DFT results

## Na2MgCl4 (Pbam)
the RPA on the volume (on PBEsol's orbitals) results
V_RPA: 21.87 Å³/atom

## Th2SnC2 (C2/c)
DFT (r2SCAN) results
cell volume per atom: 22 Å³/atom

## AgAlS2 (P3m1)
DFT (r2SCAN) results
density: 4.50 g/cm³
E_hull (compound itself excluded from the hull): 74 meV atom⁻¹
E_coh: 3.93 eV/atom
lab value: AgAlS2 (chalcopyrite, I-42d): density 3.94 g/cm³

## Hg3ZnS4 (P-43m)
evGW0 from r2SCAN results
smallest direct gap from eigenvalue self-consistent GW0: 1.02 eV

## CuGaGeS4 (1 1 0) (I-4)
DFT (r2SCAN) results
remark: may be polar
surface formation energy: 0.7 J/m^2

## MgZrO3 (R3c)
DFT (r2SCAN) results
formation energy: -3.4 eV/atom

## Fe6CoAl (R-3m)
DFT (r2SCAN) results
formation energy: -0.1 eV/atom

## orthorhombic CaTiO3
DFT (r2SCAN) results
bulk modulus K: 191 GPa
lab value: bulk modulus 176 GPa

## RhSbAs (P21/c)
hybrid DFT (HSE06) results
calculated band gap Eg: 0.6 eV
lab value: band gap 0.4 eV (ceramic, 300 to 500 K, thermal gap, approximate, resistivity vs temperature)

## C15 ZrZn2 (Fd-3m)
the RPA on formation and cohesion (on r2SCAN's orbitals) results
remark: from hcp Zr
formation energy from exact exchange plus RPA correlation (EXX+RPA): -0.28 eV/atom
lab value: formation enthalpy -148 kJ/mol (298 K)

## Ni4V6O15 (C2/c)
DFT (r2SCAN) results
total magnetic moment per atom: 0.0 Bohr magnetons per atom

## NaAu3O4 (Pm-3n)
DFT (r2SCAN) results
density: 10.82 g/cm³
E_hull (compound itself excluded from the hull): 32 meV atom⁻¹
E_coh: 3.32 eV/atom
DOS(EF): 0.33 per eV per atom

## ZnTi4N3 (P63/mmc)
DFT (r2SCAN) results
calculated band gap Eg: 0.0 eV

## VRuBe4 (F-43m)
DFT (r2SCAN) results
bulk modulus K: 200 GPa

## ScIr2B2 (I4/mmm)
DFT (r2SCAN) results
density: 12.17 g/cm³
E_hull (compound itself excluded from the hull): 46 meV atom⁻¹
E_coh: 6.88 eV/atom
DOS(EF): 0.34 per eV per atom

## CaNi2P4 (Fddd)
DFT (r2SCAN) results
total magnetic moment per atom: 0.0 Bohr magnetons per atom

## In3AlP4 (P-43m)
hybrid DFT (HSE06) results
formation energy: -0.4 eV/atom

## α-GdB3O6
hybrid DFT (HSE06) results
calculated Eg (direct): 7.53 eV

## Mn3Co4Ge6 (Cmm2)
DFT (r2SCAN) results
cell volume per atom: 13 Å³/atom

## CuBe2GaSe4 (I-42m)
DFT (r2SCAN) results
bulk modulus K: 75 GPa

## ScCrF6 (Fm-3m)
PET-OMat corrected by r2SCAN, by classical dynamics results
average linear thermal expansion coefficient from 300 to 800 K: 23.1 ×10⁻⁶ K⁻¹

## Ti3Ni4As4 (1 0 -1) (Pm), treated as non-magnetic
DFT (r2SCAN) results
surface formation energy: 1.5 J/m^2

## Bi2Au4O5 (Pnna)
DFT (r2SCAN) results
G: 20 GPa
elastic modulus (E): 53 GPa

## TiV3O9 (Cc)
PBEsol+DMFT at 600 K results
magnetic-ion share of the DMFT DOS at the gap edge where that share is smaller (0 if gapless or if a wide band sets the gap): 42 %